Within r2SCAN meta-GGA, LaMgSi2 in I41/amd, no. 141 is found to have a highest phonon energy of 56 meV.

Within r2SCAN meta-GGA, Ru4Al3B2 in P4/mmm, no. 123 is found to have a highest phonon energy of 82 meV.

Within r2SCAN meta-GGA, La3NiPd2Sn3 in P-62m, no. 189 is found to have a highest phonon energy of 24 meV.

Within PBEsol on HSE06 bands, electrons in MgGeAs2 in I-42d, no. 122 is found to have a highest phonon energy of 39 meV.

Within PBEsol + spin-orbit coupling, Sc2SiTe in R-3m, no. 166 is found to have a highest phonon energy of 42 meV.

Within PBEsol + spin-orbit coupling, BaPtIn2 in Cmcm, no. 63 is found to have a highest phonon energy of 19 meV.

ordered ZrSb0.5As0.25P0.25 in P-3m1, no. 164 was studied in r2SCAN meta-GGA, where its highest phonon energy equals 46 meV.

Within PBEsol + spin-orbit coupling, Ti2MnPt in P4/mmm is found to have a highest phonon energy of 43 meV.

Within r2SCAN meta-GGA, η-AuSn4 in Ccce, no. 68 is found to have a highest phonon energy of 17 meV.

ScMgZn2 in Fm-3m was studied in r2SCAN meta-GGA, where its highest phonon energy equals 34 meV.

LaNi2Ga5 in Immm, no. 71 was studied in r2SCAN meta-GGA, where its highest phonon energy equals 41 meV.

Within PBEsol on HSE06 bands + spin-orbit coupling, holes in ordered GaAs0.75P0.25 in P-43m, no. 215 is found to have a highest phonon energy of 43 meV.